Computed values

r2SCAN on HSE06 geometries run on α-quartz SiO2 in P3221, As on Si's site next to Hf on Si's site, charge 0, spin 1/2, about C1 symmetry, nucleus: O with 1 Si at 1.63 Å, 1 As at 1.86 Å and 1 Hf at 2.84 Å, 1.86 Å from the atom with the most spin (remark: this charge is never the stable one) finished: quadrupolar coupling constant χ of oxygen-17 = -5.58 MHz, local spin population from Voronoi analysis = 0.229 electrons
r2SCAN on HSE06 geometries run on alpha-quartz germanium dioxide in P3_121, hydrogen interstitial next to a vacant germanium site, charge 0, spin 1/2, about C1 symmetry, nucleus: O with 1 Ge at 1.78 Å, with the most spin finished: quadrupolar coupling constant χ of oxygen-17 = -14.5 MHz, local spin population from Voronoi analysis = 0.940 electrons
PBEsol on HSE06 geometries run on monoclinic hafnium oxide, scandium-for-hafnium substitution next to a carbon-for-oxygen substitution, charge 0, spin 1/2, on the O site with 3 Hf at a mean 2.08 Å, about C1 symmetry, nucleus: O with 4 Hf at 2.11 to 2.27 Å, 2.55 Å from the atom with the most spin (remark: the sign means little, as η is near 1) finished: quadrupolar coupling constant χ of oxygen-17 = -1.00 MHz
r2SCAN on HSE06 geometries run on hafnon (hafnium silicate), hydrogen interstitial next to a boron-for-silicon substitution, charge -1, spin 1/2, about C1 symmetry, nucleus: O with 1 Si at 1.65 Å and 2 Hf at 2.08 to 2.26 Å, 2.79 Å from the atom with the most spin (remark: this charge is never the stable one) finished: quadrupolar coupling constant χ of oxygen-17 = 2.82 MHz, local spin population from Voronoi analysis = 0.052 electrons
r2SCAN on HSE06 geometries run on monoclinic ZrO2 in P21/c, vanadium (V, which isn't a vacancy) on Zr's site, charge 0, spin 1/2, about C1 symmetry, nucleus: O with 1 V at 1.90 Å and 2 Zr at 2.09 to 2.10 Å, 1.9 Å from the atom with the most spin finished: quadrupolar coupling constant χ of oxygen-17 = -1.99 MHz, local spin population from Voronoi analysis = 0.004 electrons
r2SCAN on HSE06 geometries run on anatase TiO2 in I41/amd, Co on Ti's site, charge +2, spin 3/2, about C1 symmetry, nucleus: O with 3 Ti at 1.91 to 2.00 Å, 4.19 Å from the atom with the most spin (remark: a lower, rearranged state exists) finished: quadrupolar coupling constant χ of oxygen-17 = -0.96 MHz, local spin population from Voronoi analysis = 0.033 electrons
r2SCAN on HSE06 geometries run on wurtzite zinc oxide, vanadium-for-zinc substitution, charge +1, spin 1, about C3v symmetry, nucleus: O with 4 Zn at 1.96 to 1.98 Å, 3.8 Å from the atom with the most spin, mean of 6 alike finished: quadrupolar coupling constant χ of oxygen-17 = -0.12 MHz, local spin population from Voronoi analysis = 0.000 electrons
r2SCAN on HSE06 geometries run on monoclinic gallium oxide, hafnium-for-gallium substitution next to a beryllium-for-gallium substitution, charge +1, spin 1/2, on the Ga site with 4 O at a mean 1.84 Å and the Ga site with 6 O at a mean 2.00 Å, about C1 symmetry, nucleus: O with 1 Be at 1.87 Å and 2 Ga at 2.11 Å, with the most spin finished: quadrupolar coupling constant χ of oxygen-17 = -12.7 MHz, local spin population from Voronoi analysis = 0.838 electrons
r2SCAN on HSE06 geometries run on hexagonal lanthanum oxide in P-3m1, oxygen interstitial next to a zirconium-for-lanthanum substitution, charge +2, spin 1/2, about C1 symmetry, nucleus: O with 4 La at 2.36 to 2.45 Å, 3.78 Å from the atom with the most spin finished: quadrupolar coupling constant χ of oxygen-17 = -0.54 MHz, local spin population from Voronoi analysis = 0.028 electrons
r2SCAN on HSE06 geometries run on cubic yttrium oxide in Ia-3, germanium-for-yttrium substitution next to a germanium-for-yttrium substitution, charge +1, spin 1/2, on the Y site with 6 O at a mean 2.28 Å and the Y site with 6 O at a mean 2.28 Å, about C1 symmetry, nucleus: O with 3 Y at 2.17 to 2.23 Å, 2.59 Å from the atom with the most spin (remark: this charge is never the stable one) finished: quadrupolar coupling constant χ of oxygen-17 = -2.00 MHz, local spin population from Voronoi analysis = 0.074 electrons
r2SCAN on HSE06 geometries run on alpha-alumina, iridium-for-aluminum substitution, charge -1, spin 1/2, about C1 symmetry, nucleus: O with 3 Al at 1.82 to 2.01 Å and 1 Ir at 2.08 Å, 2.08 Å from the atom with the most spin finished: quadrupolar coupling constant χ of oxygen-17 = 2.91 MHz, local spin population from Voronoi analysis = 0.006 electrons
r2SCAN on HSE06 geometries run on magnesium oxide (MgO) in Fm-3m, lithium-for-magnesium substitution, charge +1, spin 1, about Cs symmetry, nucleus: O with 5 Mg at 2.07 to 2.11 Å and 1 Li at 2.09 Å, 2.97 Å from the atom with the most spin (remark: HSE06, which gave the structure, may spread the hole too far) finished: quadrupolar coupling constant χ of oxygen-17 = -0.98 MHz, local spin population from Voronoi analysis = 0.092 electrons
hybrid DFT (HSE06) run on HfZrO4 in Pc, Al on Hf's site next to W on Hf's site, polar orthorhombic phase, Hf and Zr in alternate (001) planes, charge -2, spin 3/2, about C1 symmetry, nucleus: O with 2 Zr at 2.01 to 2.14 Å and 1 W at 2.07 Å, 2.07 Å from the atom with the most spin (remark: the sign means little, as η is near 1) finished: quadrupolar coupling constant χ of oxygen-17 = -2.09 MHz, EFG asymmetry parameter η = 0.93
r2SCAN on HSE06 geometries run on rutile tin dioxide in P4_2/mnm, scandium-for-tin substitution, charge +1, spin 1, about C2v symmetry, nucleus: O with 2 Sn at 2.18 Å and 1 Sc at 2.27 Å, with the most spin, mean of 2 alike finished: quadrupolar coupling constant χ of oxygen-17 = -10.8 MHz, local spin population from Voronoi analysis = 0.752 electrons
r2SCAN on HSE06 geometries run on boron nitride (BN) in F-43m, oxygen-for-nitrogen substitution next to a carbon-for-boron substitution, charge +1, spin 1/2, about C3v symmetry, nucleus: O with 3 B at 1.53 Å, part of the defect, 2.16 Å from the atom with the most spin finished: quadrupolar coupling constant χ of oxygen-17 = 7.46 MHz, local spin population from Voronoi analysis = 0.080 electrons
r2SCAN on HSE06 geometries run on zirconium silicate (ZrSiO4) in I4_1/amd, vacant oxygen site next to a nitrogen-for-oxygen substitution, charge +2, spin 1/2, about Cs symmetry, nucleus: O with 1 Si at 1.63 Å and 2 Zr at 2.15 to 2.21 Å, 2.97 Å from the atom with the most spin, mean of 2 alike (remark: the sign means little, as η is near 1) finished: quadrupolar coupling constant χ of oxygen-17 = -2.43 MHz